Compound & Symmetry & Functional & Remark & Formation energy [eV/atom] & observed \\
\hline
AgInTe2 & No. 122 & WC & doubtful: it includes the strain energy of another functional's geometry & -0.21 & formation enthalpy = -123 kJ/mol \\